First-principles data

| crystal | symmetry | system | method | remark | result |
|---|---|---|---|---|---|
| trigonal Li14 N6 O3 P2 | P-3, no. 147 | under biaxial strain of -1.2% in the (0001) plane | PET-OMat-S (machine-learned potential) | - | E_strain 1.533 meV per atom; ⟨σ_∥⟩ (tension positive) -2.358 GPa |
| trigonal Ni2 Pd1 | P-3m1, no. 164 | +1.5% biaxial strain parallel to (0001), zero out-of-plane strain | PET-OMat-S (machine-learned potential) | - | E_strain 7.285 meV per atom; ⟨σ_∥⟩ (tension positive) 5.949 GPa |
| In3GaAs4 | I4/mmm | +1.6% biaxial strain in the (001) plane | PET-OMat-S (machine-learned potential) | - | E_strain 4.431 meV per atom; ⟨σ_∥⟩ (tension positive) 1.903 GPa |
| Chevrel-phase Mo3Te4 | - | under biaxial strain of +1.6% in the (11-20) plane | DFT-HSE06 | - | E_strain 0.713 meV per atom; ⟨σ_∥⟩ (tension positive) 0.550 GPa |
| rhombohedral Co3 Mo1 Si4 | R3, no. 146 | under biaxial strain of -3% in the (10-10) plane | MACE-MPA-0 (machine-learned potential) | - | E_strain 26.68 meV per atom; ⟨σ_∥⟩ (tension positive) -12.34 GPa |
| monoclinic Al1 Lu2 Nb1 O7 | Cm, no. 8 | under biaxial strain of +1.6% in the (001) plane | DFT-PBEsol | - | E_strain 4.116 meV per atom; ⟨σ_∥⟩ (tension positive) 3.079 GPa |
| B19 VPt | - | +2.4% strain applied along the [100] axis | MACE-MPA-0 (machine-learned potential) | - | E_strain 7.616 meV per atom; stress along the uniaxial loading direction (positive for tension) 7.008 GPa |
| C4H16Cl6N2Pt | Immm | -2.4% uniaxial strain along [100], other dimensions held | r2SCAN+D3(BJ) | - | E_strain 0.580 meV per atom; stress along the uniaxial loading direction (positive for tension) -0.635 GPa |
| tetragonal Fe5 Ni2 Pd1 Pt2 | P4/mmm, no. 123 | under biaxial strain of +1.2% in the (100) plane | MACE-MPA-0 (machine-learned potential) | - | E_strain 4.403 meV per atom; ⟨σ_∥⟩ (tension positive) 4.434 GPa |
| Mg4NiPtS8 | C2/m | +0.8% uniaxial strain along [100] | DFT-PBEsol | - | E_strain 0.255 meV per atom; stress along the uniaxial loading direction (positive for tension) 0.571 GPa |
| tetragonal Ge2 Mn2 U1 | I4/mmm, no. 139 | +3.6% biaxial strain parallel to (001), zero out-of-plane strain | HISS | doubtful | E_strain 25.75 meV per atom; ⟨σ_∥⟩ (tension positive) 5.396 GPa |
| tetragonal Ag3 Pt4 Sn1 | I4/mmm, no. 139 | under biaxial strain of -1.2% in the (110) plane | SG4 | - | E_strain 3.845 meV per atom; ⟨σ_∥⟩ (tension positive) -3.215 GPa |
| orthorhombic Ca1 Cl3 Li1 | Cmc21, no. 36 | +3.38% [001]/[010] shear strain | r2SCAN+D3(BJ) | - | E_strain 1.255 meV per atom; shearing stress (τ) 0.526 GPa |
| TiSn3SSe7 | P3m1 | -0.75% biaxial strain in the (0001) plane | r2SCAN+D3(BJ) | - | E_strain 1.253 meV per atom; ⟨σ_∥⟩ (tension positive) -1.089 GPa |
| trigonal Al2 Ga2 N1 P3 | P3m1, no. 156 | -1.5% strain applied along the [0001] axis | DFT-PBEsol | - | E_strain 2.389 meV per atom; stress along the uniaxial loading direction (positive for tension) -2.821 GPa |
| rhombohedral Al2 As2 In3 P3 | R3m, no. 160 | under biaxial strain of -2.4% in the (0001) plane | GFN1-xTB (tight binding) | - | E_strain 10.19 meV per atom; ⟨σ_∥⟩ (tension positive) -2.822 GPa |